Calculated properties

- the aqueous cleavage of the Si-N bond of Si(NHSiH3)(NH2)2-NH2 (a cluster model of silicon nitride) by H2PO4⁻, 3 further explicit waters, etchant at 1 mol/L, associative path: ωB97M-V/C-PCM//B3LYP-D4 (remark: this method missed its lab check; the change with temperature is unreliable; ωB97M-V's Si-N barriers are far below those from measured etch rates) log10 of the pseudo-first-order Eyring rate constant per bond in s⁻¹ at 80 °C and 1 mol/L etchant 5.3, log10 of the pseudo-first-order Eyring rate constant per bond in s⁻¹ at 160 °C and 1 mol/L etchant 4.8
- HF<sub>2</sub>⁻-induced cleavage of the In-O bond in the In(OH)<sub>2</sub>(H<sub>2</sub>O)-OSn(OH)<sub>3</sub> cluster model of an In, Ga, Zn or Sn oxide (e.g. IGZO or ITO), in aqueous solution, 3 further explicit waters, etchant at 1 mol/L, a path on which the metal first binds the new group: r2SCAN-D4/SMD//B3LYP-D4 (remark: this method missed its lab check; the change with temperature is unreliable; the metal has fewer neighbors than in many solids, so may react far more easily than its film; the metal may hold too few waters; ωB97M-V's barriers on metals are below measured ones; forms with a further bridge, which can be much lower, were left out) log10 of the pseudo-first-order Eyring rate constant per bond in s⁻¹ at 80 °C and 1 mol/L etchant 5.1
- cleavage of the Ti-O bond in Ti(OH)<sub>3</sub>-OSi(OH)<sub>3</sub> (a model cluster for Ti silicate) by aqueous H<sub>3</sub>PO<sub>4</sub>, 3 further explicit waters, etchant at 1 mol/L, a path on which the metal first binds the new group: LC-ωPBE-D3(BJ)/SMD//B3LYP-D4 (remark: this method missed its lab check; the change with temperature is unreliable; the metal has fewer neighbors than in many solids, so may react far more easily than its film; the metal may hold too few waters; ωB97M-V's barriers on metals are below measured ones; forms with a further bridge, which can be much lower, were left out) log10 of the pseudo-first-order Eyring rate constant per bond in s⁻¹ at 80 °C and 1 mol/L etchant 6.5
- the aqueous cleavage of the Si-O bond of Si(OH)3-OSiH3 (a cluster model of SiO2) by H3PO4, 4 further explicit waters, etchant at 1 mol/L, associative path: r2SCAN-D4/SMD//B3LYP-D4 (remark: this method missed its lab check; the change with temperature is unreliable) log10 of the pseudo-first-order Eyring rate constant per bond in s⁻¹ at 80 °C and 1 mol/L etchant 2.6, log10 of the pseudo-first-order Eyring rate constant per bond in s⁻¹ at 160 °C and 1 mol/L etchant 2.3
- the aqueous oxidation of the Ge-H bond of GeH2(SiH3)-H (a cluster model of SiGe) by ClO⁻, 3 further explicit waters, etchant at 1 mol/L, one-step oxidation: PBE0-D3(BJ)/SMD//B3LYP-D4 (remark: this method missed its lab check; the change with temperature is unreliable; B3LYP-D4 and ωB97M-V disagree, so the saddle may be misplaced; only the oxidant's O transfer was searched, and its Cl transfer may be much faster; ωB97M-V's barriers for Ge and SiGe are far above those from measured etch rates) log10 of the pseudo-first-order Eyring rate constant per bond in s⁻¹ at 80 °C and 1 mol/L etchant -4.1
- the aqueous cleavage of the Si-O bond of Si(OH)3-OC(O)CH3 (a cluster model of deposited SiO2) by acid hydrolysis with H3O⁺, 3 further explicit waters, etchant at 1 mol/L, associative path: r2SCAN-D4/SMD//B3LYP-D4 (remark: this method missed its lab check; the change with temperature is unreliable; probably too high, as the hydronium must stay beside the bond) log10 of the pseudo-first-order Eyring rate constant per bond in s⁻¹ at 80 °C and 1 mol/L etchant 2.8, log10 of the pseudo-first-order Eyring rate constant per bond in s⁻¹ at 160 °C and 1 mol/L etchant 2.6
- the aqueous cleavage of the Si-O bond of Si(C6H5)(OH)2-OSiH3 (a cluster model of a low-k film or a silane's monolayer) by HF, 3 further explicit waters, etchant at 1 mol/L, associative path: r2SCAN-D4/SMD//B3LYP-D4 (remark: this method missed its lab check; the change with temperature is unreliable) log10 of the pseudo-first-order Eyring rate constant per bond in s⁻¹ at 80 °C and 1 mol/L etchant 4.2
- the aqueous cleavage of the Ge-O bond of Ge(OH)3-OSiH3 (a cluster model of SiGe's oxide) by water, 2 further explicit waters, in pure water, associative path: PBE0-D3(BJ)/SMD//B3LYP-D4 (remark: this method missed its lab check; the change with temperature is unreliable) log10(k<sub>Eyring</sub>/s⁻¹) per bond at 80 °C in pure water 2.7, log10(k<sub>Eyring</sub>/s⁻¹) per bond at 160 °C in pure water 2.6
- attack of HF<sub>2</sub>⁻, accompanied by NH<sub>4</sub>⁺, that cleaves the Si–O bond of Si(OSiH<sub>3</sub>)(OH)<sub>2</sub>-OH (a molecular model of SiO<sub>2</sub>) in water, 3 further explicit waters, etchant at 1 mol/L, its parts already together, associative path: ωB97M-V/C-PCM//B3LYP-D4 (remark: this method missed its lab check; the change with temperature is unreliable) log10 k (Eyring, per bond, k in s⁻¹, 80 °C, 1 M preassociated etchant) 4.2
- the aqueous cleavage of the Si-N bond of SiF3-NHCH3 (a cluster model of SiCN) by F⁻, 3 further explicit waters, etchant at 1 mol/L, associative path: LC-ωPBE-D3(BJ)/SMD//B3LYP-D4 (remark: this method missed its lab check; the change with temperature is unreliable; ωB97M-V's Si-N barriers are far below those from measured etch rates) log10 of the pseudo-first-order Eyring rate constant per bond in s⁻¹ at 80 °C and 1 mol/L etchant 5.6
- aqueous Zr(OH)<sub>3</sub>-OZr(OH)<sub>3</sub> + F⁻ reaction (Zr–O cleavage, ZrO<sub>2</sub> cluster model), 4 further explicit waters, etchant at 1 mol/L, a path on which the metal first binds the new group: PBE0-D3(BJ)/SMD//B3LYP-D4 (remark: this method missed its lab check; the change with temperature is unreliable; the metal has fewer neighbors than in many solids, so may react far more easily than its film; the metal may hold too few waters; ωB97M-V's barriers on metals are below measured ones; forms with a further bridge, which can be much lower, were left out) log10 of the pseudo-first-order Eyring rate constant per bond in s⁻¹ at 80 °C and 1 mol/L etchant 5.1
- the aqueous cleavage of the Si-N bond of SiF3-NHSiH3 (a cluster model of silicon nitride) by HF2⁻, 1 further explicit water, etchant at 1 mol/L, associative path: DLPNO-CCSD(T)/CBS//B3LYP-D4 plus ωB97M-V/SMD solvation (remark: this method missed its lab check; the change with temperature is unreliable; with so few waters the barrier may be far off; ωB97M-V's Si-N barriers are far below those from measured etch rates) log10 of the pseudo-first-order Eyring rate constant per bond in s⁻¹ at 80 °C and 1 mol/L etchant 7.1